First-principles data

the reaction H2* → 2 H* on Ir(111) precovered with 13.6 F per nm², 1.03 nm² cell / optB88-vdW//rev-vdW-DF2 (remark: not checked against measurements) / ΔE of reaction with adsorbates at infinite separation: -0.05 eV
H$_{2}$(a) + Cl(a) → HCl(a) + H(a) on Co(0001) / r2SCAN+rVV10//rev-vdW-DF2 (remark: not checked against measurements) / ΔE of reaction with adsorbates at infinite separation: 1.16 eV
a-HfO$_{2}$ (6.7 OH/nm²), reaction O-[C4H12NSi]* + Hf(MeCp)2Me2 → O-Hf(MeCp)2Me* + [C4H12NSi]Me (Hf(MeCp)2Me2 = dimethylbis(methylcyclopentadienyl)hafnium) at a full inhibitor layer of bis(dimethylamino)dimethylsilane (bound by SiMe2(NMe2)2 + H* → SiC4H12N* + C2H7N; 1.7 per nm²), less one molecule per cell,, A = 1.19 nm² per cell / optB88-vdW//r2SCAN+rVV10 (remark: not checked against measurements; one patch of a glass that a learned potential made; other bonds change too) / reaction energy before product desorption, relative to the separated reactants: -1.67 eV / net reaction energy with reactants and products at infinite separation: -0.24 eV
Si(100)-(2×1), with one F on each dimer atom, etch step (*O)2(*SiF)SiF + F(g) → (*O)(*SiF)SiF2 + *O• (F• breaking the Si-O back bond, from the Si side; O inserted in two of its back bonds), 1.18 nm² cell / HSE06-D3(BJ)//r2SCAN+rVV10 (remark: not checked against measurements; other bonds change too) / reaction energy from the separated reactants to the product: -4.17 eV